| crystal | case | method | remark | bond dissociation energy at 0 K [eV] |
|---|---|---|---|---|
| BH₃ + H₂O dissociation channel of the isolated BH₃(OH₂) molecule | - | CCSD(T)//ωB97X-D3(BJ) | not checked against measurements | 0.44 |
| the gas-phase dissociation BHMe2 → BHMe + CH3 | - | PBE0-D3(BJ)//ωB97X-D3(BJ) | not checked against measurements | 4.36 |
| gas-phase bond fission of CH₂FCH₂ yielding C₂H₄ + F | parent molecule: 2-fluoroethyl radical | r²SCAN-D4//ωB97X-D3(BJ) | not checked against measurements | 2.26 |
| the gas-phase dissociation MoCl4(NCMe) → MoCl4 + MeCN | NCMe: acetonitrile | PBE0-D3(BJ)//ωB97X-D3(BJ) | not checked against measurements | 0.82 |
| gas-phase bond fission of ClF₃ yielding ClF₂ + F | - | CCSD(T)//ωB97X-D3(BJ) | not checked against measurements | 1.96 |
| gas-phase bond fission of VO(OH)₂ yielding V(OH)₂ + O | - | ωB97M-V//ωB97X-D3(BJ) | not checked against measurements; unsure, as CCSD(T) disagrees | 5.75 |
| the gas-phase dissociation SeF3 → SeF2 + F | - | B2GP-PLYP-D3(BJ)//ωB97X-D3(BJ) | not checked against measurements | 2.65 |
| gas-phase dissociation TaF4(NHtBu) → TaF4 + NHtBu | - | r²SCAN-D4//ωB97X-D3(BJ) | not checked against measurements | 3.91 |